r²SCAN-D4//PBE0-D3(BJ) gives the gas-phase reaction BiH2Ph → BiH + C6H6 (remark: not checked against measurements; the products need a change of spin) a ΔH^‡(298 K), single step of 105.2 kJ mol⁻¹.
PBE0-D3(BJ)//ωB97X-D3(BJ) gives the gas-phase oxidative addition IrCl(CO)2 + SiH2Cl2 → Ir(SiH2Cl)Cl2(CO)2 (remark: the same calculation in ωB97M-V missed its lab check on activation energies) a ΔH‡ (298 K, singlet path, vs. separated reactants) of -40.8 kJ mol⁻¹.
ωB97M-V//PBE0-D3(BJ) predicts that the gas-phase reaction Ni(dmamp)2 + NH3 → Ni(NH2)(dmamp) + Hdmamp (dmamp: 1-dimethylamino-2-methyl-2-propoxo) (remark: not checked against measurements; the saddle lies below the separated products; a ground state's spin is unsure; spin-contaminated; the products need a change of spin; the barrier from the reactants' complex may be much higher) has a ΔH^‡ at 298 K for one step, referenced to isolated reactants of 78.2 kJ mol⁻¹, a Δ‡G (one step, 298 K, 1 bar, from separated reactants) of 122 kJ mol⁻¹, a Δ‡G (one step, 500 K, 1 bar, from separated reactants) of 152 kJ mol⁻¹ and a Δ‡G (one step, 700 K, 1 bar, from separated reactants) of 182 kJ mol⁻¹.
r²SCAN+rVV10//PBE0-D3(BJ) predicts that the gas-phase reaction Si(CH3)3(OC(CF3)(CHC(CF3)(O))) → Si(CH2)(CH3)(OC(CF3)(CHC(CF3)(O))) + CH4 (remark: the same calculation in ωB97M-V missed its lab check on main-group barriers) has a ΔH‡_298 (single step) of 317.6 kJ mol⁻¹.